With HSE06 ΔSCF on r2SCAN geometries, we obtain for a titanium-site vacancy in tetragonal strontium titanium trioxide [#140] (charge -4, atom: Sr with 12 O at 2.57 to 2.98 Å, 3.2 Å from the defect) (remark: such values missed their lab check, which had only other elements) a change in strontium 3d binding energy from its perfect-crystal value of 0.05 eV.